First-principles data

PBEsol run on ordered Ba2Mg0.5Cd0.5Bi2 (space group Cm) finished: G_H = 15.48 GPa, isotropic Young's modulus in the Voigt–Reuss–Hill (VRH) scheme = 39.41 GPa, maximum zone-centre phonon frequency ω_max of the modelled cell = 216.4 1/cm, mixing energy relative to Ba2MgBi2 and Ba2CdBi2 in the Cmc21 structure = 0.260 meV per atom, Poisson's ratio (Hill) = 0.273, polycrystalline P-wave velocity = 2.754 km s⁻¹
SevenNet-l3i5 (machine-learned potential) run on HfMo2C3 (space group P-3m1) finished: G_H = 126.1 GPa, isotropic Young's modulus in the Voigt–Reuss–Hill (VRH) scheme = 334.0 GPa, stiffness matrix element C11 = 495.2 GPa, stiffness matrix element C12 = 224.8 GPa, stiffness matrix element C13 = 254.7 GPa, stiffness matrix element C33 = 402.4 GPa
PBEsol run on Rb3Ag2AuCl6 (space group C2/m) finished: G_H = 1.12 GPa, isotropic Young's modulus in the Voigt–Reuss–Hill (VRH) scheme = 3.25 GPa, Poisson's ratio (Hill) = 0.443, polycrystalline P-wave velocity = 1.940 km s⁻¹, S-wave velocity of the polycrystalline material = 0.620 km s⁻¹
PET-MAD-S 1.6+D3(BJ) (machine-learned potential) run on KCsLiVTe4 (space group I-4) finished: G_H = 6.41 GPa, isotropic Young's modulus in the Voigt–Reuss–Hill (VRH) scheme = 16.96 GPa, stiffness matrix element C11 = 33.71 GPa, stiffness matrix element C12 = 11.26 GPa, stiffness matrix element C13 = 8.77 GPa, stiffness matrix element C33 = 21.89 GPa
MACE-MPA-0 (machine-learned potential) run on LaZnGe (space group P6/mmm) finished: G_H = 21.04 GPa, isotropic Young's modulus in the Voigt–Reuss–Hill (VRH) scheme = 56.52 GPa, stiffness matrix element C11 = 92.20 GPa, stiffness matrix element C12 = 60.06 GPa, stiffness matrix element C13 = 45.41 GPa, stiffness matrix element C33 = 68.78 GPa
PET-OMat-S (machine-learned potential) run on CoPd2Ni3As3 (space group Amm2) finished: G_H = 36.58 GPa, isotropic Young's modulus in the Voigt–Reuss–Hill (VRH) scheme = 101.8 GPa, maximum zone-centre phonon frequency ω_max of the modelled cell = 273.1 1/cm, mixing energy relative to CoNiAs and PdNiAs in the P-62m structure = 2.780 meV per atom, Poisson's ratio (Hill) = 0.391, polycrystalline P-wave velocity = 4.702 km s⁻¹
EAM (force field) run on Ta2CoAl3 (space group R-3m) (remark: doubtful: it relaxed to a cell whose proportions differ from the given one's by over 8%) finished: G_H = 36.53 GPa, isotropic Young's modulus in the Voigt–Reuss–Hill (VRH) scheme = 99.96 GPa, stiffness matrix element C11 = 169.3 GPa, stiffness matrix element C12 = 99.47 GPa, stiffness matrix element C13 = 100.8 GPa, stiffness matrix element C33 = 201.1 GPa
PET-OMat-S (machine-learned potential) run on ordered BaZn2Al0.5Ga0.5Sn (space group Amm2) finished: G_H = 22.44 GPa, isotropic Young's modulus in the Voigt–Reuss–Hill (VRH) scheme = 57.45 GPa, maximum zone-centre phonon frequency ω_max of the modelled cell = 237.0 1/cm, mixing energy relative to BaZn2AlSn and BaZn2GaSn in the I4mm structure = 0.331 meV per atom, Poisson's ratio (Hill) = 0.280, polycrystalline P-wave velocity = 3.546 km s⁻¹